First-principles data

Formula & Space group & Case & Functional & Remark & Calculated energy band gap [eV] & measured \\
\hline
In₂Al₃NP₄ & R3m & - & evGW0@r2SCAN & - & 0.60 & - \\
TeSeO4 & Ima2 & -4.5% biaxial strain in the (100) plane & DD-r2SCANH & - & 4.37 & - \\
ZnS & P3m1 & +2% biaxial strain in the (10-10) plane & HSE06 & - & 3.17 & unstrained ZnS (phase not stated): band gap 3.6 eV (300 K) \\
C₆H₂Ga₂Cl₂O₄ & P1̄ & uniaxial [100] strain of +1.6%, laterally clamped & HSE06+D3 & - & 2.14 & - \\
Co₂NiAl₅ & I4mm & uniaxial [100] strain of +2.4% & HSE06 & - & 0.00 & - \\
SrCa2Cr3Ni3P6 & F222 & at 6 GPa & HSE06 & - & 0.00 & - \\
Mg₂CdZnS₄ & Cm & atomic ordering with Cm symmetry & PBEsol & doubtful: it relaxed to a cell whose proportions differ from the given one's by over 8% & 2.04 & - \\
C2H6Cl5TaTe & Cmc21 & at 4 GPa & HSE06+D3(BJ) & - & 2.47 & - \\